First-principles data

formula  symmetry  theory  remark  result
La5Ni2Al3  Cmcm  r2SCAN meta-GGA  metallic, and in good metals electrons carry most of the heat  electronic thermal conductivity from the Wiedemann–Franz law at room temperature 3.2 W m⁻¹ K⁻¹; B/G ratio 2.52; P-wave velocity VP 3.73 km/s; transverse speed of sound 1.90 km/s; Debye velocity 2.13 km/s; ΘD 215 K; κ_min 0.48 W m⁻¹ K⁻¹
MnGe3Cl8  P1  r2SCAN+U+rVV10  -  computed band gap 3.3 eV
CrNi2B4  Immm  r2SCAN meta-GGA  -  magnetic moment per atom 0.0 Bohr magnetons per atom
Ba3ScTe2O9  P-3m1  r2SCAN meta-GGA  -  bare Drude plasma energy 2.02 eV; minimum unscreened ħω_p over polarizations 1.24 eV; ħω of the lowest plasmon 0.96 eV; onset of interband transitions 1.59 eV; width of the transparency window above the plasmon 0.63 eV; solar absorptivity of the opaque material 80 %
Y2Zn12Al5  R-3m  r2SCAN meta-GGA  -  nearest-neighbour Zn–Zn distance 2.54 angstrom; minimum zinc–aluminum bond distance d_min 2.58 angstrom; nearest-neighbour Al–Al distance 2.61 angstrom; minimum yttrium–aluminum bond distance d_min 3.08 angstrom
Gd7Ti8O26  P1  r2SCAN+U  -  elastic stiffness C11 251 GPa; elastic stiffness C12 88.0 GPa; elastic stiffness C13 87.6 GPa; elastic stiffness C22 188 GPa; elastic stiffness C23 72.7 GPa; elastic stiffness C33 236 GPa
CaMgAu2Al2  P-3m1  r2SCAN meta-GGA  -  EFG tensor eigenvalue Vzz for Ca -1.17 ×10²¹ V/m²; quadrupole asymmetry parameter for calcium 0.00; unsigned quadrupole coupling constant (QCC) of Ca 1.15 MHz; highest NQR transition frequency for Ca 0.247 MHz; EFG tensor eigenvalue Vzz for Mg 0.54 ×10²¹ V/m²; quadrupole asymmetry parameter for magnesium 0.00
HfCu2Zn5  Immm  r2SCAN meta-GGA  metallic, and in good metals electrons carry most of the heat  B/G ratio 2.06; P-wave velocity VP 4.61 km/s; transverse speed of sound 2.50 km/s; Debye velocity 2.79 km/s; ΘD 342 K; κ_min 0.91 W m⁻¹ K⁻¹
Li2Ti2NiPdGa2  P-4m2  r2SCAN shifted to the HSE06 gap  -  no(589 nm) 5.39; index of refraction for c-polarized light (589 nm) 5.00
TaRuP  Pnma  r2SCAN meta-GGA  -  average atomic basin volume of tantalum from Bader analysis 13.1 Å3; average atomic basin volume of ruthenium from Bader analysis 14.7 Å3; average atomic basin volume of phosphorus from Bader analysis 14.1 Å3
MgAl5  P-6m2  r2SCAN meta-GGA  -  average atomic basin volume of magnesium from Bader analysis 7.1 Å3; average atomic basin volume of aluminum from Bader analysis 18.8 Å3
Ac2IrO6  P2_1/c  r2SCAN meta-GGA  -  electron effective mass m* 3.30 m_e
NiSbO2I  P2_1/m  r2SCAN+U+rVV10  -  computed band gap 1.4 eV
PdPt5Te12  C2/m  HSE06 hybrid DFT  -  computed Eg (with SOC) 0.00 eV
alpha-Sr2Cu(BO3)2  -  HSE06 hybrid DFT  -  computed band gap 3.8 eV
Ca2Ag3USe6  C2/m  r2SCAN+rVV10  -  magnetic moment per atom 0.0 Bohr magnetons per atom